Calculated properties

1. NaAg<sub>2</sub>AlF<sub>8</sub> in C2/m, monoclinic: r2SCAN mean combined spin moment of each Ag atom and the polarization it induces 1 μ_B
2. CaScAs in P4/nmm, tetragonal: r2SCAN (remark: With all its spins parallel, the crystal lies 9.7 meV per spin above this order in r2SCAN, which is far more than in the model. So its spins don't follow the model, and none of these values can be relied on) mean combined spin moment of each Sc atom and the polarization it induces 0.51 μ_B
3. Pr<sub>2</sub>CoTiO<sub>6</sub> in P2<sub>1</sub>/c, monoclinic: r²SCAN+U mean combined spin moment of each Co atom and the polarization it induces 3 μ_B
4. NaFeP<sub>2</sub>O<sub>7</sub>-II: r²SCAN+U mean combined spin moment of each Fe atom and the polarization it induces 5 μ_B
5. La<sub>2</sub>MgIrO<sub>6</sub> in R-3, rhombohedral: r2SCAN mean combined spin moment of each Ir atom and the polarization it induces 0.99 μ_B
6. CaFeInO<sub>4</sub> in Cmcm, orthorhombic: r²SCAN+U mean combined spin moment of each Fe atom and the polarization it induces 5 μ_B
7. Ni<sub>4</sub>PtIn in F-43m, cubic: r2SCAN mean combined spin moment of each Ni atom and the polarization it induces 0.43 μ_B
8. Y<sub>2</sub>Mn<sub>3</sub>Al in R-3m, rhombohedral: r2SCAN mean combined spin moment of each Mn atom and the polarization it induces 3.56 μ_B